HSE run on Ga on S's site in free-standing monolayer 2H-MoS2 (remark: not checked against measurements) finished: E_f^0 referenced to solid gallium and α-sulfur = 3.23 eV
r2SCAN+rVV10 run on P_Se point defect in suspended monolayer 2H-WSe2 (remark: not checked against measurements) finished: formation energy when neutral (from black P and solid Se) = 1.50 eV
HSE run on Br substitutional at the S site of freestanding single-layer 1T-PtS2 (remark: a hybrid suits the metal reservoir poorly; a lower bound, as the guest's own compounds aren't counted; not checked against measurements) finished: Pt-rich formation energy for charge state q = 0, with bromine supplied from solid Br = 0.19 eV, S-rich formation energy for charge state q = 0, with bromine supplied from solid Br = 0.90 eV
rev-vdW-DF2 run on I on Se's site in free-standing monolayer 2H-MoSe2 (remark: a lower bound, as the guest's own compounds aren't counted; not checked against measurements) finished: Mo-rich formation energy for charge state q = 0, with iodine supplied from solid I = 1.06 eV, Se-rich formation energy for charge state q = 0, with iodine supplied from solid I = 1.98 eV
rev-vdW-DF2 run on Pb substitutional at the Sn site of freestanding single-layer 1T-SnS2 (remark: a lower bound, as the guest's own compounds aren't counted; not checked against measurements) finished: neutral defect formation energy (Sn-rich, Pb from fcc Pb) = 1.34 eV, neutral defect formation energy (S-rich, Pb from fcc Pb) = 0.23 eV
rev-vdW-DF2 run on Cu_S point defect in suspended monolayer 2H-WS2 (remark: not checked against measurements) finished: formation energy when neutral (from fcc Cu and α-S) = 3.86 eV
rev-vdW-DF2 run on O_ad on free-standing ML WSi2N4 (remark: not checked against measurements) finished: formation enthalpy of the neutral defect with respect to O2(g) = 0.27 eV
r2SCAN+rVV10 run on Cl substituting for Te in free-standing monolayer GaTe (remark: not checked against measurements) finished: ΔH_f(q = 0) vs Cl2 gas and solid Te = 0.23 eV
HSE run on Zn-doped puckered GeSe monolayer, Zn on the Ge sublattice, free-standing (remark: not checked against measurements) finished: formation energy when neutral (from hcp Zn and diamond-structure Ge) = -0.75 eV
rev-vdW-DF2 run on Co substitutional at the Hf site of freestanding single-layer 1T-HfS2 (remark: a carrier spreads over the cell; its spin or shape changed in this method; a lower bound, as the guest's own compounds aren't counted; not checked against measurements) finished: zero-charge defect formation energy, hafnium-rich growth conditions, bulk hcp Co as reference phase = 5.24 eV, zero-charge defect formation energy, sulfur-rich growth conditions, bulk hcp Co as reference phase = 0.52 eV
rev-vdW-DF2 run on Co_Mo point defect in suspended monolayer 2H-MoTe2 (remark: not checked against measurements) finished: defect formation energy in the neutral charge state, with chemical potentials set by hcp Co and bcc Mo = 1.92 eV
HSE run on S adatom on free-standing monolayer h-BN (remark: not checked against measurements) finished: charge-neutral formation energy, α-S reference = 2.26 eV
rev-vdW-DF2 run on GaSe (monolayer, freestanding) with OH in place of one selenium atom (remark: a lower bound, as the guest's own compounds aren't counted; not checked against measurements) finished: neutral formation energy, Ga-rich, with O from O2 gas and H from H2 gas = -1.60 eV, neutral formation energy, Se-rich, with O from O2 gas and H from H2 gas = -0.54 eV
rev-vdW-DF2 run on Al_ad on free-standing ML GaS (remark: not checked against measurements) finished: zero-charge defect formation energy, bulk fcc aluminum reservoir = 2.31 eV
r2SCAN+rVV10 run on Ir on Pt's site beside a vacancy of Se in free-standing monolayer 1T-PtSe2 (remark: depends on the cell's size; not checked against measurements) finished: formation energy when neutral (from fcc Ir, fcc Pt and solid Se) = 2.68 eV
r2SCAN+rVV10 run on Hf on Ti's site in free-standing monolayer TiS3 (remark: a lower bound, as the guest's own compounds aren't counted; not checked against measurements) finished: zero-charge defect formation energy, titanium-rich growth conditions, bulk hcp Hf as reference phase = -0.80 eV, zero-charge defect formation energy, sulfur-rich growth conditions, bulk hcp Hf as reference phase = -5.27 eV
HSE run on C_ad on free-standing ML InSe (remark: the same atoms are lower as another defect; not checked against measurements) finished: formation energy when neutral (from graphite) = 5.77 eV
HSE run on tellurium interstitial embedded in the layer of an unsupported 2H-WTe2 monolayer (remark: the same atoms are lower as another defect; not checked against measurements) finished: formation energy in the neutral charge state (μ_Te from bulk Te) = 3.56 eV, defect formation energy in the neutral charge state, W-rich limit = 3.75 eV, defect formation energy in the neutral charge state, Te-rich limit = 3.56 eV